Mn$_2$SrCl$_6$ (P$\bar{3}$1m) by r2SCAN meta-GGA → formation energy per atom -2.0 eV/atom